{"compound": "Mo₂B/α-Ga₂O₃(0001) Schottky contact", "method": "DFT (r2SCAN)", "interfacial energy [J/m^2]": 2.17}
{"compound": "LaIr₂/CdTe(001) Schottky contact", "method": "DFT (r2SCAN)", "interfacial energy [J/m^2]": 0.03}
{"compound": "WSi₂/Si(001) Schottky contact, with Sb segregation", "method": "DFT (r2SCAN)", "interfacial energy [J/m^2]": 1.71}
{"compound": "GdSi2 on Si(001), with segregated Se", "method": "DFT (r2SCAN)", "interfacial energy [J/m^2]": 0.36}
{"compound": "ScGe/6H-SiC(0001̄) Schottky contact", "method": "DFT (r2SCAN)", "interfacial energy [J/m^2]": 1.69}
{"compound": "TiNi₂Ga/Si(111) Schottky contact", "method": "DFT (r2SCAN)", "interfacial energy [J/m^2]": -1.09}
{"compound": "WSi₂/Si(111) Schottky contact, with Ca segregation", "method": "DFT (r2SCAN)", "interfacial energy [J/m^2]": 1.42}
{"compound": "FeB₄/3C-SiC(110) Schottky contact", "method": "DFT (r2SCAN)", "interfacial energy [J/m^2]": 2.33}
{"compound": "WGe₂/InP(001) Schottky contact", "method": "DFT (r2SCAN)", "interfacial energy [J/m^2]": 1.20}
{"compound": "Sr/GaP(110) Schottky contact", "method": "DFT (r2SCAN)", "interfacial energy [J/m^2]": -1.52}
{"compound": "WP2 on AlN(000-1)", "method": "DFT (r2SCAN)", "interfacial energy [J/m^2]": 2.45}
{"compound": "Nb₅Si₃/Si(001) Schottky contact, with Mo segregation", "method": "DFT (r2SCAN)", "interfacial energy [J/m^2]": 1.34}
{"compound": "YRh/4H-SiC(0001) Schottky contact", "method": "DFT (r2SCAN)", "interfacial energy [J/m^2]": 1.34}
{"compound": "Pb/InAlAs₂(110) Schottky contact", "method": "DFT (r2SCAN)", "interfacial energy [J/m^2]": 0.54}
{"compound": "Nb₃Ga₂/N-terminated diamond(001) Schottky contact", "method": "DFT (r2SCAN)", "interfacial energy [J/m^2]": 2.87}
{"compound": "ScPt/O-terminated diamond(001) Schottky contact", "method": "DFT (r2SCAN)", "interfacial energy [J/m^2]": -6.06}
{"compound": "YAg on Si(111)", "method": "DFT (r2SCAN)", "interfacial energy [J/m^2]": 0.36}
{"compound": "YSi/Si(001) Schottky contact, with Cl segregation", "method": "DFT (r2SCAN)", "interfacial energy [J/m^2]": 0.51}
{"compound": "PtBi on β-Ga2O3(100)", "method": "DFT (r2SCAN)", "interfacial energy [J/m^2]": 1.06}
{"compound": "HfRu/SiGe(001) Schottky contact", "method": "DFT (r2SCAN)", "interfacial energy [J/m^2]": 0.76}
{"compound": "LaIr₂/ZnO(101̄0) Schottky contact", "method": "DFT (r2SCAN)", "interfacial energy [J/m^2]": -1.09}
{"compound": "MoAl₅/Si(111) Schottky contact", "method": "DFT (r2SCAN)", "interfacial energy [J/m^2]": 1.20}
{"compound": "Hf2Cu on SiGe(001)", "method": "DFT (r2SCAN)", "interfacial energy [J/m^2]": -0.29}
{"compound": "LaRh₂/CdSe(0001) Schottky contact", "method": "DFT (r2SCAN)", "interfacial energy [J/m^2]": -0.62}